Calculated properties

rev-vdW-DF2//r²SCAN+rVV10 predicts that the etch step (*Ge)3GeH + Cl2(g) → (*Ge)2GeHCl + *GeCl (Cl2 breaking the Ge-Ge back bond) on Ge(111) with a single hydrogen atom chemisorbed on each first-layer germanium atom (in-plane cell area of 1.25 nm²) (remark: not checked against measurements; a ligand bridges two atoms, which the equation doesn't show; other bonds change too) has an energy of reaction (infinitely separated reactants to product) of -0.90 eV. r²SCAN+rVV10//rev-vdW-DF2 gives the reaction H2O2* → 2 OH* on Mo(110) precovered with 1.1 PhMe per nm² (1.75 nm² cell) (remark: the same calculation in rev-vdW-DF2 missed its lab check on clean surfaces' barriers; a lower path, on which other bonds change too, may exist; no saddle, as the path falls straight to the products; a reactant or product has no intact minimum) a peak energy of the proposed pathway relative to the adsorbed products at infinite separation of 5.61 eV and a highest energy on the proposed pathway, relative to the vapor-phase reactant of -1.02 eV. r²SCAN ΔSCF on r²SCAN+rVV10 geometries gives an N atom (in Cl3H2NTa; bonded to 2 H and Ta; accepting an H bond from N) of the adsorbed product of the step N-TaCl4* + NH2 → N-TaCl3(NH2)* + Cl (earlier: TaCl5 binds at N-H and loses Cl as HCl) on θ-TaN(0001), with a full layer of NH in the places of the next N (adsorption density 1.12 nm⁻²) (remark: not checked against measurements; an idealized termination; the slab is probably too thin, so it may be 0.4 eV off; the product may have lower forms) an EB(N 1s) + Φ(adsorbate-free surface) − EB(N 1s of N bonded to 3 H in gas-phase NH3) of -4.64 eV, a N 1s binding-energy shift excluding final-state relaxation, with the pre-adsorption surface work function added (reference: N bonded to 3 H in gas-phase NH3) of -0.93 eV and a final-state (FS) term of the N 1s CLS (ref. N bound to 3 H in NH3 gas, adsorbate-free surface WF added) of -3.71 eV. ωB97M-V//r²SCAN+rVV10 predicts that the reaction GeH4(g) + NH2* → NH(GeH3)* + H2(g) (exchange with a surface group; the molecule's Ge atom gives one of its own H atoms to the leaving group, and takes the surface's) at a surface Al atom on otherwise clean AlN(10-10) (a neighbouring N bears H, 1.23 nm² cell) (remark: not checked against measurements; a lower path may exist; the reference surface relaxed to a lower form; the surface rearranged as it relaxed) has an activation barrier relative to an intermediate of 3.61 eV, a transition state energy with respect to the isolated reactants of 2.52 eV and a barrier for the back reaction of the adsorbed products of 2.55 eV. HSE06 on r²SCAN geometries gives the recoil ejection of Hf from the surface of monoclinic HfO2(-111) with a hydroxylated surface of 2.3 μ1-OH and 2.3 bridging OH per nm², in which 3.1 OH per nm² were replaced by F (Hf kicked along the outward surface normal, bonded by 6 Hf-O and 1 Hf-F bonds, 2.01 Å beneath the topmost atom, 1.31 nm² supercell, T = 0 K) (remark: not checked against measurements) a frozen-geometry removal energy E_rem of neutral Hf of 25.65 eV. HSE06-D3(BJ)//r²SCAN+rVV10 gives the reaction O-H* + O-Al(acac)2* → (O)2Al(acac)* + Hacac (later ligand exchange; following O-H* + Al(acac)3 → O-Al(acac)2* + Hacac; the grafted Al is bonded to one O and two OH of the surface) on hydroxylated Al2O3(0001) of the α phase, with 15.3 bridging OH groups per nm² (simulation cell of area 1.37 nm²) an energy of the slab's lowest unoccupied state relative to the vacuum level after reaction and removal of any gas-phase product of -1.68 eV. HSE06//r²SCAN+rVV10 gives the removal of one surface atom as NH3(g) on amorphous Si2N2O with 1.7 NH2/nm², 3.4 OH/nm² and 3.4 NH/nm², after uptake of 5.1 HCl/nm² (cell area 1.18 nm²) (remark: not checked against measurements; a rebuilt layer, which a real surface needn't reach; an upper bound; one patch of a glass that a learned potential made; the starting surface has a lower form) a removal energy at the easiest site found, with any ligands taken from the surface of 1.63 eV. PBEsol on r²SCAN geometries predicts that the recoil ejection of W from the surface of initially clean W(110) surface with Cl at a coverage of 4.7 × 10¹⁴ cm⁻² (W pushed directly away from the surface along its normal, 10 W-W and 2 W-Cl bonds holding it, 1.83 Å beneath the uppermost atom, 0.85 nm² cell at 0 K) (remark: the same calculation in r2SCAN missed its lab check on differences between elements' cohesive energies; the free atom's calculated spin isn't the real one's) has a frozen-geometry removal energy E_rem of neutral W of 10.76 eV. r²SCAN predicts that an Al vacancy near the pseudomorphic Al0.5Ga0.5N/GaN(0001) interface (d = 4.1 Å from interface 1 into Al0.5Ga0.5N, the Ga face (0001) of GaN against Al0.5Ga0.5N, 4-fold N coordination) (remark: one site in one model; the defect moves or rebonds away from this site; not converged with the cell's size; a broken-symmetry spin state; the same calculation in HSE06 missed its lab check) has a U_eff (q = +2) of -0.68 eV. LAK on r²SCAN geometries gives an O atom (bonded to 2 In, 1 Ga and 1 Zn; 2.45 Å from the defect) at an O vacancy with one H 2.6 Å away (charge -1; as H on metal; the missing O was bonded to 3 In; the metals nearest to the vacant site are In at 1.5 Å, In at 2.0 Å, In at 2.3 Å, Ga at 3.1 Å and Zn at 3.2 Å) in amorphous multicomponent oxide with In, Ga and Zn cations in a mole ratio of 2:3:1 (remark: such values missed their lab check; a learned potential made the glass; metals trap two of the electrons, and in HSE06 such forms are almost never as stable as charge +1) a C_Q(¹⁷O) of 3.83 MHz. LAK on r²SCAN geometries gives an O atom (bonded to 1 In and 2 Ga; 3.81 Å from the defect) at interstitial H (charge -1; as H on metal; nearest metals In at 1.8 Å, Ga at 2.3 Å, Ga at 2.5 Å, In at 3.0 Å and In at 3.1 Å) in In-Ga-O in the amorphous phase (In:Ga at. ratio 1:2) (remark: such values missed their lab check; a learned potential made the glass; usually not the lowest form at this charge) a C_Q(¹⁷O) of -5.23 MHz. PW6B95-D3(BJ)//ωB97X-D3(BJ) predicts that the pre-reactive complex of the abstraction MoO2Br2 + GeH3 → MoO2Br + GeH3Br in the gas phase (multiplicity = 2) (remark: not checked against measurements) has a relative enthalpy at 298 K (vs. separated reactants) of -18.1 kJ mol⁻¹. r²SCAN+rVV10 on rescaled rev-vdW-DF2 geometries predicts that outward P diffusion at RuAl(100) (Al-terminated) (1.4 P nm⁻², emergence from the most stable subsurface site (2.15–4.3 Å deep) to the most stable surface site) (remark: not checked against measurements; metastable, as a structure with a displaced host atom lies over 1 eV lower; the saddle leads to a state with a displaced host atom; not the effective barrier, as the route passes a lower minimum that would trap the atom) has a saddle-point energy relative to the initial site, ZPE not included of 0.14 eV. r²SCAN+rVV10 predicts that a free-standing HfO2 slab (parent phase: polar orthorhombic Pca21, orientation: (111), cation layers: 6) (P along [001], 1×2 supercell, 2 each of OH⁻ on the (+) polar surface and H⁺ on the (−) polar surface, Hf-site doping with 2 Y plus 1 O vacancy per 90 Å² supercell, Y in cation layer 1 counted from the (+) surface) (remark: not checked against measurements) has a mean change on doping in the bond vectors of cation layer 1, counted from the polarization's positive face of 0.34 angstrom, a mean change on doping in the bond vectors of cation layer 2, counted from the polarization's positive face of 0.07 angstrom, a mean change on doping in the bond vectors of cation layer 3, counted from the polarization's positive face of 0.01 angstrom, a mean change on doping in the bond vectors of cation layer 4, counted from the polarization's positive face of 0.00 angstrom, a mean change on doping in the bond vectors of cation layer 5, counted from the polarization's positive face of 0.00 angstrom and a mean change on doping in the bond vectors of cation layer 6, counted from the polarization's positive face of 0.00 angstrom. r²SCAN predicts that Mn on Ga's site next to O on N's site in wurtzite GaN [P63mc] (in its lowest form at each charge) (remark: not checked against measurements) has a V_rel (q = 0) of 3.7 Å³, a rate of change of formation energy with (001) in-plane biaxial tensile strain at charge 0 of -76 meV/%, a minimum ∂E_form/∂ε over orientations, uniaxial tension along [100] with lateral relaxation, charge state 0 of -28 meV/% and a highest slope of formation energy vs. tensile strain among defect orientations, uniaxial stress along [100], charge 0 of -21 meV/%. PBE0-D3(BJ)//ωB97X-D3(BJ) predicts that the protolytic ligand exchange Sc(N(CH3)2)3 + N2H4 → Sc(N(CH3)2)2(NH2NH) + HN(CH3)2 in the gas phase (remark: the same calculation in ωB97M-V missed its lab check on activation energies; the saddle lies below the separated products) has an enthalpy barrier at 298 K with respect to the free reactants on the singlet potential energy surface of -80.0 kJ mol⁻¹. collision-limit rate theory on PW6B95-D3(BJ)//ωB97X-D3(BJ) gives the gas-phase abstraction Al(CH3CH(CH3)O)(CH3)2 + Br → Al(CH3C(CH3)O)(CH3)2 + HBr (remark: no saddle was found, and the real rate may be far lower; the pair may be trapped as a complex) an upper bound on log10(k∞/cm³ molecule⁻¹ s⁻¹) at 100 °C of -10.1, an upper bound on log10(k∞/cm³ molecule⁻¹ s⁻¹) at 200 °C of -9.7, an upper bound on log10(k∞/cm³ molecule⁻¹ s⁻¹) at 300 °C of -9.6 and an upper bound on log10(k∞/cm³ molecule⁻¹ s⁻¹) at 400 °C of -9.5. HSE06 on r²SCAN geometries predicts that a Ga atom (neighbours O at 1.88, 1.92, 1.93 and 1.98 Å; H at 1.66 Å; nearest metal Ga at 2.80 Å; 1.66 Å from the defect) at interstitial H (charge -1; as H on metal; nearest metals Ga at 1.7 Å, Ga at 1.9 Å, Ga at 2.7 Å, Ga at 3.3 Å and Ga at 3.4 Å) in Ga-Zn-O in the amorphous phase (Ga:Zn at. ratio 5:1) (remark: such values missed their lab check; a learned potential made the glass; usually not the lowest form at this charge) has a quadrupole interaction constant C_Q of the ⁷¹Ga nucleus of -17.0 MHz and an electric field gradient asymmetry parameter of 0.29. PBE0-D3(BJ)/SMD//B3LYP-D4 gives the cleavage of the Sc–N bond by aqueous OH⁻ in the Sc(OH)F(H2O)-NHSc(OH)2(H2O) cluster model of ScN (with 3 extra water molecules treated explicitly, 1 mol L⁻¹ etchant, via hydrolysis) (remark: this method missed its lab check; the metal has fewer neighbors than in many solids, so may react far more easily than its film; the metal may hold too few waters; ωB97M-V's barriers on metals are below measured ones; forms with a further bridge, which can be much lower, were left out) a free energy of activation ΔG_act (25 °C, max. rise from reactants or any prior minimum) of 48.6 kJ mol⁻¹ and a log10 of the per-bond transition state theory rate in s⁻¹ at 25 °C in 1 M etchant of 4.3. rev-vdW-DF2 gives the dissociation SiH2Cl2* → SiH2Cl* + Cl* on the mixed Ru/Si-terminated RuSi(110) surface (CsCl structure) precovered with 2.1 tmm per nm² (0.97 nm² cell, tmm: trimethylenemethane) (remark: not checked against measurements; the surface itself rearranges; the layer rearranges into a higher form than its reference, and a lower one may exist; an adsorbed state may be short-lived; it may split as it lands) a reaction energy relative to isolated adsorbed species, without coadsorbate interactions of -0.49 eV. binary-encounter-Bethe (BEB) theory on G0W0 levels//ωB97X-D3(BJ) gives gaseous SiHEt (name: ethylhydridosilicon) (remark: not checked against measurements) a rate coefficient for ionization by electron impact (Maxwell–Boltzmann distribution, k_BT_e = 2 eV) of 5.5e-16 m³/s, a rate coefficient for ionization by electron impact (Maxwell–Boltzmann distribution, k_BT_e = 3 eV) of 3.5e-15 m³/s, a rate coefficient for ionization by electron impact (Maxwell–Boltzmann distribution, k_BT_e = 5 eV) of 1.9e-14 m³/s and a rate coefficient for ionization by electron impact (Maxwell–Boltzmann distribution, k_BT_e = 10 eV) of 8.6e-14 m³/s. GGA-PBEsol predicts that lithium and boron co-doped zinc blende ZnO, 4.17 at.% Li and 4.17 at.% B on the cation sublattice (relaxed lattice parameters and positions (zero stress), one Zn44Li2B2O48 SQS, no configurational averaging) (remark: not checked against measurements) has an energy difference from the wurtzite phase, E − E_wurtzite of 16.1 meV per formula unit. r²SCAN+rVV10 predicts that the band of the antisymmetric N-H stretch of NH2 bonded to Hf (2 modes per cell) at the reacting site after the step N-Hf(NH2)(NEtMe)2* + NH3 → N-Hf(NH2)2(NEtMe)* + HNEtMe (earlier: Hf(NEtMe)4 binds at N-H and loses NEtMe as HNEtMe, then NH3 replaces the grafted group's NEtMe with NH2, releasing HNEtMe) on β-Si3N4(0001) with 6.0 NH2 and 6.0 NH per nm² (1.5 nm² cell) (remark: not checked against measurements; the product may have lower forms) has an infrared intensity I⊥ (per cell, field perpendicular to the surface plane) of 0.9 km/mol. HSE gives cation-codoped polar orthorhombic Hf0.5Zr0.5O2 containing Ba (6.25% of cation sites) and Nb (12.5% of cation sites) (0 GPa, Hf13Zr13Nb4Ba2O64 quasirandom supercell, single configuration, single domain, 1-axis on the long axis, 3-axis on the polarization vector as defined from cubic fluorite) (remark: not checked against measurements) a stiffness tensor element c11 of 222 GPa, a stiffness tensor element c22 of 328 GPa, a stiffness tensor element c33 of 303 GPa, a stiffness tensor element c23 of 94 GPa, a stiffness tensor element c13 of 42 GPa and a stiffness tensor element c12 of 76 GPa.